DFT results

An O atom (of a hydroxyl; neighbours Zn at 2.00 Å (which has 5 O), Zn at 2.07 Å (4 O), In at 2.16 Å (6 O); H at 0.994 Å; 0.99 Å from the defect) at interstitial H (charge +1; as a hydroxyl; nearest metals Zn at 2.3 Å, Zn at 2.4 Å, Zn at 2.5 Å, In at 2.5 Å and In at 2.7 Å) in non-crystalline InGaZnO4 (1 eV smearing, energy calibration from the experimental ZnO peak position) was studied in r2SCAN with a full core hole (remark: such values missed their lab check; a learned potential made the glass), where its oxygen K-edge XAS onset (0.25 Mb cross-section threshold) equals 533.96 eV, its O K-edge XAS centroid (528–548 eV) equals 539.52 eV, its E_peak (O K-edge XAS, peak 1 of 2) equals 538.0 eV and its E_peak (O K-edge XAS, 2nd of 2 peaks) equals 539.8 eV.
Within r2SCAN with half a core hole, an O atom (neighbours In at 2.07 Å (which has 4 O), In at 2.15 Å (6 O), In at 2.20 Å (6 O); 2.83 Å from the defect) at an O vacancy (charge 0; the missing O was bonded to 2 In and 1 Ga; nearest metals Ga at 1.6 Å, In at 2.0 Å, In at 2.2 Å, Ga at 3.0 Å and In at 3.5 Å) in amorphous indium gallium oxide with an atomic In:Ga ratio of 3:1 (1 eV smearing, energy calibration from the experimental ZnO peak position) (remark: such values missed their lab check; a learned potential made the glass) is found to have an oxygen K-edge XAS onset (0.25 Mb cross-section threshold) of 530.72 eV, an O K-edge XAS centroid (528–548 eV) of 538.01 eV, an E_peak (O K-edge XAS, peak 1 of 4) of 533.2 eV, an E_peak (O K-edge XAS, 2nd of 4 peaks) of 536.8 eV, an O K-edge XAS peak energy E_peak (3rd of 4) of 539.1 eV and an energy of the 4th of 4 peaks in the oxygen K-edge X-ray absorption spectrum of 543.8 eV.